Computed values

monoclinic LaY7Ta24N48 (space group Cm, #8) was studied in r2SCANh, where its calculated band gap with spin-orbit coupling equals 1.40 eV, its density equals 10.55 g/cm³ and its energy above competing phases equals 62 meV/atom.
InGeTe (space group R-3m) was studied in r²SCAN, where its net magnetic moment equals 0.00 μB per atom.
monoclinic BeAl2SiN4(230) surface (space group Pc, #7) was studied in r2SCAN+rVV10 (remark: may be polar), where its surface energy equals 2.57 J/m².
monoclinic Ni2(TeO3)Cl2 (space group P2_1/m, #11) was studied in r2SCAN+U+rVV10, where its largest atomic moment equals 1.67 μB, its magnetisation equals 0.00 T and its lead of parallel spins over the best other order equals -15 meV per magnetic atom.
Within r²SCAN, hexagonal ScRh3Si2 (space group P6/mmm, #191) is found to have a bulk modulus of 196 GPa.
norsethite barium magnesium carbonate (space group R-3c, #167) was studied in an estimate of Ce³⁺'s light (r2SCAN+U ΔSCF and a learned potential's force constants, scaled to measurement), where its estimated energy of Ce³⁺'s 5d-4f emission equals 3.57 eV.
orthorhombic La5Pb4(100) surface (space group Pnma, #62) was studied in r²SCAN, where its work function equals 2.77 eV.
hexagonal KMo3Te3(12-30) surface (space group P6_3/m, #176) was studied in r2SCAN+rVV10, where its work function equals 3.67 eV.